Task: estimate the DFT (LDA) result for CrMo4N4Ta2W (I4mm, no. 107) (remark: doubtful: it includes the strain energy of another functional's geometry).
Answer: mixing enthalpy with respect to P4mm TaMo2CrN2 and P4mm TaMo2WN2 -19.96 meV atom⁻¹